Compound  Symmetry  Case  Theory  Mean electron effective mass [electron masses]
cubic Co4 Na1 O8 Y1  F4̄3m  -3% biaxial strain parallel to (001)  DFT-PBEsol  1.02